Simulation summary

ScRu2Si2 (I4/mmm)
functional: r2SCAN meta-GGA
abs(C_Q) for Ru: 83.5 MHz
highest ν_NQR(Ru): 25.1 MHz
EFG tensor eigenvalue V_zz for Si: 1.33 ×10²¹ V/m²
EFG asymmetry parameter η at the Si site: 0.00

hexagonal InZnHf (P-6m2)
functional: r2SCAN meta-GGA
unscreened Drude plasma frequency ħω_p: 3.87 eV
lowest principal unscreened plasma frequency: 2.74 eV
lowest bulk plasmon energy: 13.45 eV
total solar absorptance of an opaque surface: 47 %
luminous transmittance of a 10 nm thick film: 25 %
width of the photon-energy range with hyperbolic dispersion: 0.00 eV

monoclinic WLaBa2O6 (C2/m)
functional: r2SCAN+U
electron band mass: 0.99 m_e

orthorhombic MoLi3O4 (Pmmn)
functional: r2SCAN+U
magnetization M: 0.00 μ_B/atom

hexagonal Fe6TiGe6 (P6/mmm)
functional: r2SCAN meta-GGA
ΔH_f: -0.15 eV/atom

Ba2As2O5 (P21/c)
functional: r2SCAN meta-GGA
electron band mass: 1.10 m_e

C8H2O4Br4 (C2/m)
functional: r2SCAN+rVV10
distance to the convex hull: 213 meV per atom
atomisation energy per atom: 4.97 eV/atom
density: 2.73 g/cm3

monoclinic Ga3IrMg3 (C2/m)
functional: r2SCAN meta-GGA
(ρλ)_max (worst transport axis): 30.4 ×10⁻¹⁶ Ω m²

rhombohedral BaMnS2O8 (R-3)
functional: r2SCAN+U
elastic stiffness C11: 111 GPa
elastic stiffness C12: 37.1 GPa
elastic stiffness C13: 41.6 GPa
elastic stiffness C33: 67.9 GPa
elastic stiffness C44: 39.2 GPa
elastic stiffness C14: 12.4 GPa

rhombohedral RhAc2K2O7 (R-3c)
functional: r2SCAN meta-GGA
EFG tensor eigenvalue V_zz for Ac: -33.8 ×10²¹ V/m²
EFG asymmetry parameter η at the Ac site: 0.05

hexagonal AlPtO2 (P6_3/mmc)
functional: r2SCAN meta-GGA
Bader partial charge averaged over Pt sites: 0.44 e
Bader partial charge averaged over Al sites: 2.59 e
Bader partial charge averaged over O sites: -1.51 e

tetragonal In2CuAgS4 (I-42m)
functional: r2SCAN meta-GGA
bulk elastic modulus: 67 GPa